Simulation summary

Q: What does DFT (r2SCAN) give for RbBrF₂ (space group R-3m)?
A: The electron effective mass m* is 1.16 mₑ.

Task: estimate the PBEsol+D3 result for B₇N₃Sb₂As₂ (space group P1) (remark: doubtful).
Answer: electron effective mass m* 0.37 mₑ

Q: What does DFT (PBEsol) give for Cu₂InGaS₄ (space group I-42m) (at 3 GPa)?
A: The electron effective mass m* is 0.09 mₑ.

Q: What does r2SCAN+D3(BJ) give for C₃H₅I₅NNb (space group Pna2₁) (remark: doubtful)?
A: The electron effective mass m* is 3.74 mₑ.

Q: What does SCAN give for HfSn₂SSe₅ (space group P3m1)?
A: The electron effective mass m* is 0.40 mₑ.

Q: What does DFT (r2SCAN) give for SrCa₅Te₆ (space group C2/m) (remark: doubtful)?
A: The electron effective mass m* is 0.36 mₑ.

Task: estimate the LAK result for SrCaMgH₆ (space group P3m1).
Answer: electron effective mass m* 0.49 mₑ

Q: What does SCAN+rVV10 give for delafossite InAgO2 (space group R-3m)?
A: The electron effective mass m* is 0.31 mₑ.